{"compound": "tetragonal PTO", "space_group": "P4mm, no. 99", "system": "Mn interstitial", "method": "DD-RSH-CAM", "shortest Mn–O separation, defect charge +7 [angstrom]": 1.83, "shortest Mn–O separation, defect charge +3 [angstrom]": 1.85, "shortest Mn–O separation, defect charge +2 [angstrom]": 1.86, "shortest Mn–O separation, defect charge +1 [angstrom]": 1.86}